First-principles data

Calculations on BaCuP (P6̄m2) with DFT-r2SCAN yield an incompressibility of 63 GPa.
With PET-OMat-S (machine-learned potential), we obtain for ScZr₄TaSi₄ (P4/m) an incompressibility of 133 GPa.
With MACE-MPA-0 (machine-learned potential), we obtain for WMoRuCu (Pmm2) an incompressibility of 259 GPa.
With MACE-MPA-0+D3(BJ) (machine-learned potential), we obtain for ZnAl₂SnO₆ (P3̄m1) an incompressibility of 129 GPa.